Br2Cl5Pb2Rb3 (space group I4/mmm, No. 139) | r2SCAN+rVV10 shifted to the HSE06 gap | onset of direct absorption at 1 per μm: 3.05 eV | theoretical onset above band gap: 0.00 eV | onset of direct absorption at 10 per μm: 3.70 eV | direct absorption at 589 nm: 0.00 per μm | efficiency of an ideal solar cell 0.5 μm thick by direct absorption: 4.0 %
PbAc2I2 (space group R-3m) | r2SCAN+rVV10 | nearest neighbours (Pb–Ac): 3.35 Å | nearest neighbours (Ac–I): 3.44 Å